First-principles data

Q: What does RPBE//rev-vdW-DF2 give for the reaction Rh(EtCp)(cod)* → Rh(cyclo[CCH2CH2CHCHCH2CH2CH])(EtCp)* + H* on Rh(211) precovered with 7.3 CO per nm² (1.78 nm² cell, cod: 1,5-cyclooctadiene)?
A: The transition-state energy relative to the gas-phase reactant is 2.66 eV and the ΔEa,app (covered − clean), with gas-phase reference states is 1.74 eV.